First-principles data

Within r2SCAN+rVV10, MgRb₄Br₆ [No. 167] is found to have a quadrupole coupling size (Br) of 73.8 MHz and a highest NQR line (Br) of 37.3 MHz.
Within DFT (r2SCAN), Cr₂Ti₃Si₃ [No. 193] is found to have a magnetic moment of 0.00 μB/atom.
ordered Mg₀.₅Cd₀.₅In₂S₄ [No. 160] was studied in DFT (r2SCAN), where its electron density of states mass equals 0.15 m_e, its effective density of conduction states at 300 K equals 1.5e+18 per cm³, its distance to the next conduction band equals 0.84 eV, its hole mass equals 1.8 m_e, its hole density of states mass equals 8.9 m_e and its effective density of valence states at 300 K equals 6.6e+20 per cm³.
Within DFT (r2SCAN), GaPtPd₂ [No. 69] is found to have an interband ε2 (3 eV) of 12 and an interband ε2 (5 eV) of 7.5.